formula  symmetry  case  method  remark  result
gaseous AsF2Br  -  name: bromodifluoroarsine  ωB97M-V without VV10//ωB97X-D3(BJ)  not checked against measurements  isotropic static electronic polarizability 7.84 Å³
amorphous In-Zn oxide (In:Zn = 2:1)  -  O atom (bonded to 4 In at 2.16 to 2.32 Å), defect-free, quenched sample 1  LAK on r²SCAN geometries  such values missed their lab check; a learned potential made the glass  C_Q(¹⁷O) -1.81 MHz
adsorbed CNH on Al/Sc-terminated Al3Sc(111)  -  -  rev-vdW-DF2  -  net atoms-in-molecules (AIM) charge of the adsorbate -2.73 e; change in work function due to adsorption of one adsorbate per 1.16 nm² -0.35 eV; upper end of the adsorbate's harmonic vibrational spectrum 3269 cm⁻¹
dissociation of adsorbed SiH2OH into adsorbed SiH2 and adsorbed OH on the Ru/Si-terminated (110) surface of CsCl-type RuSi  -  -  harmonic transition-state theory on rev-vdW-DF2  this method missed its lab check on barriers; the saddle is mainly another motion than the bond's breaking  log10 k_f(200 °C) in s⁻¹ -1.1; log10 k_f(300 °C) in s⁻¹ 1.4; log10 k_f(400 °C) in s⁻¹ 3.2; 300 °C reverse rate constant per site at unit coverages, log10(k/s⁻¹) 9.1
Ta2AlC  P63/mmc, #194  Ru diffusion by exchange with a vacancy, occupying the Al lattice site, associated with a missing Al atom  optB86b-vdW on r²SCAN geometries  the same calculation in r2SCAN missed its lab check  extrinsic diffusion activation energy (fixed vacancy concentration) 0.95 eV
Rh/β-Si3N4(0001) (single adatom, clean surface)  -  unreacted with the surface  r²SCAN+rVV10  this method missed its lab check; the surface is metastable, as it has a lower form  adatom binding energy E_b, free-atom reference (positive = bound) 5.04 eV
gas-phase dissociative attachment (e + Ir(NH2)3 → NH2⁻ + Ir(NH2)2)  -  -  B2GP-PLYP-D3(BJ)//ωB97X-D3(BJ)  not checked against measurements; includes a large, rough spin-orbit shift  thermochemical threshold at 0 K 2.84 eV
the aqueous oxidation of the Ge-H bond of GeF3-H by H2O2  -  3 further explicit waters, etchant at 1 mol/L, multistep oxidation  LC-ωPBE-D3(BJ)/SMD//B3LYP-D4  this method missed its lab check; ωB97M-V's barriers for Ge and SiGe are far above those from measured etch rates  overall free-energy barrier ΔG‡ (25 °C, largest climb from the reactants or any earlier minimum) 135.6 kJ/mol; common logarithm of the transition-state theory (TST) rate per bond per second in 1 molar etchant at 25 °C -11.0
the gas-phase ion-pair formation e⁻ + GeCl3(O2CH) → GeCl3⁻ + O2CH⁺ (rearranged) + e⁻  -  -  B2GP-PLYP-D3(BJ)//ωB97X-D3(BJ)  not checked against measurements  thermochemical threshold at 0 K 7.54 eV
2H-molybdenum(IV) sulfide  P63/mmc, #194  Au-on-Mo substitution (AuMo)  r²SCAN+rVV10 with HSE06 band edges  -  ZPL position for hole capture by a center of charge -1 0.78 eV; Franck–Condon shift for hole capture at charge -1 0.07 eV; emission linewidth at room temperature for hole capture by the -1 charge state 0.14 eV
TiN (100), bare  -  reaction MeSH → CH3S* + H* (by C-H scission, with the H going to the surface's N; MeSH = methanethiol), 1.16 nm² periodic slab model  rev-vdW-DF2//r²SCAN+rVV10  not checked against measurements  adsorbed-product state energy with respect to the isolated reactants 0.35 eV
an isolated pair of neutral Be and In atoms  -  lowest electronic state found, spin-unrestricted  scalar-relativistic ωB97M-V  unlike r2SCAN's  number of unpaired electrons (n_α − n_β) at r = 1.8 Å 1
single Cu adatom on the W_0.75Zn_0.25 top layer of W(110)  -  -  transition-state theory on r²SCAN+rVV10  not checked against measurements; the added element's arrangement is assumed  per-path rate constant for hopping in the lowest-barrier direction at 25 °C 23000 s⁻¹; per-path rate constant for hopping in the lowest-barrier direction at 100 °C 850000 s⁻¹; per-path rate constant for hopping in the lowest-barrier direction at 250 °C 5.2e+07 s⁻¹; per-path rate constant for hopping in the lowest-barrier direction at 400 °C 5.1e+08 s⁻¹
(101) surface of α-cristobalite SiO2 with a single-silanol density of 4.9 nm⁻²  -  surface O atom (bonded to Si, and to Al of the adsorbate; 0.3 Å below the adsorbate-free surface's top heavy atom) beside the adsorbed product of the step O-AlMe(OiPr)* + O3 → O-AlMe(OCMe2-OOOH)* (earlier: AlMe2(OiPr) monomer binds at O-H and loses Me as CH4), coverage 0.61 × 10¹⁴ cm⁻²  r²SCAN on r²SCAN+rVV10 geometries  the product may have lower forms  initial-state Bader charge of O (no core hole) -1.62 e; Q_Bader of O (final state, incl. core-hole charge) -0.89 e
amorphous HfO2 with no terminating surface groups  -  reaction [C4H9S]* + MoO2Cl2 → Cl* + [C4H9S]MoO2Cl at a full inhibitor layer of butanethiol (bound by BuSH → C4H9S* + H*; 0.8 per nm²), 1.19 nm² periodic slab model  rev-vdW-DF2//r²SCAN+rVV10  not checked against measurements; one patch of a glass that a learned potential made  reaction energy from the separated reactants to the separated products -0.32 eV
reaction Ru(acac)* → Ru* + acac* on Al-terminated RuAl(100)  -  acac: acetylacetonate  optB88-vdW//rev-vdW-DF2  the same calculation in rev-vdW-DF2 missed its lab check; no saddle, and the path may rise further; the top lies below the separated reactants or products  E_a along the proposed path (from the adsorbed reactant) 0.22 eV
elementary step Al(CH3CH(CH2)CH3)I* → CH3CH(CH2)CH3* + AlI* on Al3Ti(110) (Al termination)  -  -  harmonic transition-state theory on r²SCAN+rVV10//rev-vdW-DF2  the same calculation in rev-vdW-DF2 missed its lab check on barriers  log10 k_f(200 °C) in s⁻¹ 6.9; log10 k_f(300 °C) in s⁻¹ 7.8; log10 k_f(400 °C) in s⁻¹ 8.5; 300 °C reverse rate constant per site at unit coverages, log10(k/s⁻¹) 12.4
glassy Ga2O3  -  O atom (bonded to 3 Ga at 1.82 to 1.95 Å), quenched, defect-free, sample ID 3  HSE06 on r²SCAN geometries  such values missed their lab check; a learned potential made the glass  C_Q(¹⁷O) 3.48 MHz
the gas-phase dissociative ionization e⁻ + CH2NMe2 → CH3N(CH)CH3⁺ + H + 2 e⁻  -  parent molecule: dimethylaminomethyl radical  CCSD(T)//ωB97X-D3(BJ)  not checked against measurements  thermochemical threshold at 0 K 10.43 eV
clean Si(001)-(2×1) under −1.5% biaxial strain  -  neutral In atom on Si's site, 2.29 nm² simulation cell  HSE06-D3(BJ)//r²SCAN+rVV10  r2SCAN+rVV10 missed its lab check; includes a rearrangement of the surface; its electronic state is in doubt; may include the trapping of the dopant's carrier  segregation energy from the ninth to the fourth atomic layer (under a dimer row), negative if favourable -0.54 eV
Ti adatom on Al-terminated Cmmm Al2Ti(001)  -  most stable ideal termination, axes chosen so that a < b  DFT-PBEsol  not checked against measurements; its lowest form is Ti on Al's site plus Al adatom; this ideal face wouldn't be stable in equilibrium  effective formation energy, measured from the perfectly stoichiometric bulk crystal at 300 °C 0.95 eV
4-layer stack of BN in Ab Ca Ac Cb stacking  -  stacking order: bottom → top, anions: uppercase  r²SCAN+rVV10  -  lattice constant (fixed at the monolayer value) 2.498 angstrom
ferroelectric t-BaTiO3(001) (P4mm) between (001)-oriented gold plates with no voltage across them  -  16 cation planes thick, ending in TiO2 below and BaO above, fcc Au strained to fit the film, abrupt single-domain model, polarized toward the top interface  LDA on r²SCAN+rVV10 geometries  the same calculation in HSE06 missed its lab check; sensitive to the k-mesh; a band edge is near the Fermi level in r2SCAN+rVV10, so carriers may spill into the film  Φ_n (P pointing away from the interface) 0.06 eV; n-type SBH (polarization into the interface) 0.19 eV; Schottky barrier for holes Φ_Bp (P away from the contact) 1.72 eV; E_F − E_V at the interface that the polarisation points towards 1.60 eV
reaction Zn(N(CH3)2)(C2H5)* → Zn(C2H5)* + N(CH3)2* on Mo(110)  -  -  r²SCAN+rVV10//rev-vdW-DF2  the same calculation in rev-vdW-DF2 missed its lab check; only an estimate, as no saddle converged  reaction barrier measured from the adsorbed reactant 0.11 eV; energy of the activated complex relative to the reactant in the gas phase -2.87 eV
gaseous Zr(NH2)(NMe2)  -  name: amido(dimethylamido)zirconium  PBE0-D3(BJ)//ωB97X-D3(BJ)  not checked against measurements; a ground state's spin is unsure; not a one-electron transition, so may not be a spectrum's first strong band  vertical ionisation energy (VIE) 5.83 eV
reaction Co(acac)* → Co(CH3C(O)CHC(CH2)O)* + H* on Co/Si-terminated CoSi(100)  -  acac: acetylacetonate  optB88-vdW//rev-vdW-DF2  the same calculation in rev-vdW-DF2 missed its lab check  reaction barrier measured from the adsorbed reactant 0.94 eV
isolated TiO2(101) slab of 6 cation layers cleaved from bulk anatase (I41/amd)  -  2×1 lateral cell, bare surfaces  one-shot HSE06 on r²SCAN+rVV10 orbitals and geometries  not checked against measurements; the k-mesh can miss a band edge  ionisation energy (mean of both faces) 8.39 eV
gallium(III) arsenide  -  Se-on-As substitution (SeAs), charge state +1, free-carrier scattering neglected, defect concentration 1 × 10²⁰ cm⁻³  PBEsol (partly with r²SCAN force constants) + T-matrix and Boltzmann transport  the same calculation in r2SCAN missed its lab check on dopants that give free carriers; the defect's scattering is probably a little low  lattice contribution to the thermal conductivity at 200 K 51.3 W/m·K; lattice contribution to the thermal conductivity at 400 K 23.8 W/m·K; lattice contribution to the thermal conductivity at 600 K 15.0 W/m·K
gaseous BCl2(NCO)  -  -  PBE0-D3(BJ)  -  B-L bond length (L bound through Cl) 1.743 angstrom; B-L bond length (L bound through N) 1.405 angstrom; intrinsic atomic orbital charge on the central B 0.29 e; QTAIM charge on the central B 2.17 e
glassy InGaZnO4  -  In atom (bonded to 6 O; 3.69 Å from the defect) at an O vacancy holding one H (charge -1; as H on metal; the missing O was bonded to 1 In, 1 Ga and 1 Zn; nearest metals In at 1.5 Å, Ga at 1.6 Å, Ga at 2.6 Å, Ga at 3.5 Å and Ga at 3.6 Å)  DFT (r2SCAN)  such values missed their lab check, which had only other elements; a learned potential made the glass; the structure isn't a minimum in HSE06; metals trap two of the electrons, and in HSE06 such forms are almost never as stable as charge +1  quadrupole coupling constant C_Q of ¹¹⁵In -107 MHz; η (EFG) 0.35
gas-phase reaction BCl2(acac) → BCl2 + acac  -  acac: acetylacetonato  r²SCAN-D4//PBE0-D3(BJ)  not checked against measurements  bond dissociation energy at 298 K (as an enthalpy) 535.4 kJ/mol
3C-SiC (F-43m) with As on 3.12% of the C sites (1.5×10²¹ cm⁻³)  -  periodic array of neutral dopants, at the undoped r2SCAN lattice, no spin-orbit coupling  LAK on r²SCAN geometries  the same calculation in HSE06 missed its lab check  theoretical electron-induced band gap change in the pristine host (jellium model, equal carrier density) -0.051 eV; electron optical mass in the jellium-doped pure host at equal carrier density 0.377 mₑ; intraband plasma frequency of the pure host at equal electron doping with a homogeneous neutralizing background 2.35 eV